DFT results

InPt2Li (space group I4/mmm, #139); r²SCAN; atomic volume: 15.5 Å³/atom